DFT results

According to rev-vdW-DF2//r2SCAN+rVV10, MoF6 adsorbed on fluorinated anatase TiO2(101), with 5.2 terminal F and 5.2 bridging F per nm² (coverage 0.86 per nm², intact) (remark: not checked against measurements) has an adsorbate binding energy E$_b$ (more negative = stronger binding) of -0.21 eV.
According to r2SCAN on HSE06 geometries, the Hf$_\text{Zr}$-Mg$_\text{Zr}$ associate in monoclinic ZrO$_2$ (#14) (charge -1, spin 1/2, about C1 symmetry) (remark: this charge is never the stable one) has a combined contribution of all hafnium atoms to the net spin magnetisation of -0.01 electrons, a combined contribution of all magnesium atoms to the net spin magnetisation of 0.00 electrons, a combined contribution of all oxygen atoms to the net spin magnetisation of 1.04 electrons and a combined contribution of all zirconium atoms to the net spin magnetisation of -0.02 electrons.
According to r2SCAN molecular dynamics, the W recoil in WS$_2$ (2H polytype, bonded to 6 S, 150-atom cell at 0 K, at r2SCAN+rVV10's lattice, kicked about 3° off the line of one of its bonds, towards that neighbour, 3° from pointing at a bonded neighbour, 130° from the c axis, on a line that passes 0.1 Å from the S atom 2.4 Å ahead) (remark: not checked against measurements; from the kinematics of one head-on collision with a free atom) has a minimum incident Xe ion energy to transfer the threshold displacement energy (any surviving defect) of 26.7 eV and a knock-on threshold E$_{th}$ (incident electron energy, any stable defect) of 1070 keV.
According to r2SCAN+rVV10, a parallel-plate capacitor of wurtzite-type AlN(0001) with both Nb(111) plates grounded (8 cation planes thick, bcc Nb strained to fit the film, abrupt single-domain model) (remark: not checked against measurements; an electrode reconstructed) has an E$_z$ in the film (+z along the out-of-plane polarization) of 1.2 MV/cm.
According to RPBE//r2SCAN+rVV10, the reaction OH* + NH3 → NH2* + H2O (surface group's replacement) on hydroxylated β-Ga2O3(010), with 5.8 terminal OH and 5.8 bridging OH per nm² (1.37 nm² cell) (remark: not checked against measurements) has a reactant adsorption energy (negative if bound) of -0.42 eV, a reaction energy from separated reactants to separated products of 0.31 eV, a reaction energy ΔE, separated reactants → adsorbed products (before desorption) of 0.17 eV and a desorption energy E$_{des}$ (gaseous product) of 0.14 eV.
At the HSE06 on r2SCAN geometries level, an In atom (bonded to 6 O; 2.63 Å from the defect) at interstitial H (charge +1; as a hydroxyl; nearest metals Ga at 2.3 Å, In at 2.6 Å, In at 2.8 Å, Ga at 3.1 Å and In at 3.2 Å) in a-InGaZnO (In:Ga:Zn = 2:1:1) (remark: such values missed their lab check, which had only other elements; a learned potential made the glass; includes a lasting rearrangement of the glass) shows a ¹¹⁵In quadrupolar coupling constant C_Q of 127 MHz.
According to harmonic transition-state theory on r2SCAN+rVV10//rev-vdW-DF2, MoO$_2$Cl$_2$* dissociation into MoO$_2$Cl* and Cl* on Si-terminated Mo$_3$Si(110) with 17.7 preadsorbed Mo atoms per nm² (1.35 nm² cell) (remark: the same calculation in rev-vdW-DF2 missed its lab check on clean surfaces' barriers; an adsorbed state may be short-lived; it may split as it lands; may be too fast, as any rise to the separated fragments isn't counted) has a log10 of the forward rate coefficient in s⁻¹ at 200 °C of 12.0, a log10 of the forward rate coefficient in s⁻¹ at 300 °C of 12.1 and a log10 of the forward rate coefficient in s⁻¹ at 400 °C of 12.2.
At the HSE06 on r2SCAN+rVV10 geometries level, strontium-doped Hf$_{0.5}$Zr$_{0.5}$O$_2$ in the polar Pca2_1 phase, Sr on 3.12% of cation sites with compensating V_O on 1.56% of O sites ((111) film at +3% biaxial strain, one quasi-random Zr16Hf15SrO63 cell, uniform polarization reversal with oxygen crossing the cation planes, through Pbcm) shows a calculated band gap E$_g$ (at the transition state) of 5.0 eV.
According to r2SCAN with half a core hole, an O atom (neighbours Zn at 1.93 Å (which has 4 O), Zn at 1.98 Å (4 O), Zn at 1.99 Å (3 O), Zn at 2.23 Å (4 O); 3.94 Å from the defect) at an O vacancy (charge +2; the missing O was bonded to 4 Zn; nearest metals Zn at 2.0 Å, Zn at 2.2 Å, Zn at 2.6 Å, Zn at 2.9 Å and Zn at 3.3 Å) in non-crystalline Ga-Zn oxide of metal composition Ga:Zn = 1:5 (remark: such values missed their lab check; a learned potential made the glass) has an E$_{onset}$(with defect) − E$_{onset}$(without defect) for the same atom's O K-edge absorption of 0.35 eV and an E$_{centroid}$(with defect) − E$_{centroid}$(without defect) for the same atom's O K-edge absorption of 0.41 eV.
According to DD-r2SCAN, the N$_\text{O}$-Sn$_\text{Hf}$ associate in monoclinic HfO$_2$ (in its lowest form at each charge) (remark: its two charges lie on unlike sites or axes; not checked against measurements) has a (2+/+) level relative to the valence band maximum of 2.21 eV, a pressure coefficient of ε(+2/+1) − E$_V$ of 3 meV/GPa and a pressure dependence of the (+2/+1) level depth below E$_C$, d(E$_C$ − E$_T$)/dP of 5 meV/GPa.
At the DFT-r2SCAN level, an O atom (bonded to 1 In and 3 Zn; 2.78 Å from the defect) at an O vacancy holding two H (charge +2; as one H on metal and a hydroxyl; the missing O was bonded to 2 In and 2 Zn; nearest metals In at 2.1 Å, Zn at 2.1 Å, Zn at 2.4 Å, In at 2.8 Å and Zn at 3.0 Å) in non-crystalline In-Zn oxide of metal composition In:Zn = 1:2 (remark: not checked against measurements; a learned potential made the glass; without the cell's charged background, about 0.2 eV higher per unit of positive charge; with the core hole its sign may differ) shows a ΔE$_B$(O 1s, initial state) with respect to the pristine-film O average of -0.02 eV and an initial-state ΔBE(O 1s) vs. the same atom without the defect of 0.32 eV.
According to optB88-vdW//rev-vdW-DF2, H$_2$O$_2$(a) → OOH(a) + H(a) on the Mo(110) surface with a preadsorbed chlorine density of 8.9 atoms/nm² (1.12 nm² cell) (remark: the same calculation in rev-vdW-DF2 missed its lab check on clean surfaces' barriers; an adsorbed state may be short-lived; only a state on top of the layer, and a chemisorbed one may have been missed; only an estimate, as no saddle converged; a reactant or product has no intact minimum) has a reaction barrier measured from the adsorbed reactant of 1.08 eV.
At the optB88-vdW//rev-vdW-DF2 level, the reaction AlCl3* → AlCl2* + Cl* on Al/Rh-terminated RhAl(110) precovered with 15.8 Rh per nm² (1.01 nm² cell) (remark: the same calculation in rev-vdW-DF2 missed its lab check on clean surfaces' barriers; the clean surface's value is doubtful) shows a change in transition-state energy from the clean surface, with both energies relative to the gas of -0.33 eV.
At the HSE06 on r2SCAN geometries level, Si$_3$Ge (P-4m2) doped with bismuth to 3.8×10²⁰ cm⁻³ (1.04% of the silicon sites) (ordered alloy, periodic array of neutral dopants, site beside 2 Si and 2 Ge, at the undoped r2SCAN lattice, site symmetry mm2, no spin-orbit coupling) (remark: this method missed its lab check; another form is close in energy, and other methods may prefer it; the sampled k-points may miss some valleys) shows a conductivity effective mass of the undoped host with an equal electron concentration in jellium of 0.419 mₑ and a bare plasma energy of the jellium-doped host at the same electron density of 1.11 eV.
According to LAK on r2SCAN geometries, an O atom (bonded to 2 In and 2 Zn; 3.67 Å from the defect) at interstitial H (charge -1; as H on metal; nearest metals Zn at 1.6 Å, Zn at 1.7 Å, Zn at 2.7 Å, In at 2.9 Å and Zn at 3.2 Å) in amorphous In-Zn oxide (In:Zn = 1:3) (remark: such values missed their lab check; a learned potential made the glass; usually not the lowest form at this charge; includes a lasting rearrangement of the glass) has a C_Q (e²qQ/h) of ¹⁷O of 1.44 MHz.
At the PBEsol + harmonic transition-state theory on rescaled r2SCAN geometries and vibrations level, migration of the C interstitial in Ta$_2$N (#162) (at rest C takes a site of N and pushes that atom out, in the slowest direction, along [001]) (remark: not checked against measurements; the lowest interstitial has a host atom off its site, which may take a high barrier to reach; in the undisturbed crystal it would dissolve less, bind to vacancies more strongly and perhaps move faster; reaching this path from the most stable site may cost more) shows a log₁₀[D(100 °C)/(m² s⁻¹)] of -57.3, a log₁₀[D(400 °C)/(m² s⁻¹)] of -34.5, a log₁₀[D(800 °C)/(m² s⁻¹)] of -24.0, an Arrhenius activation energy E$_a$ of diffusion at 400 °C of 3.78 eV and a log10 of the diffusion pre-exponential factor D$_0$ (m²/s) at 400 °C of -6.2.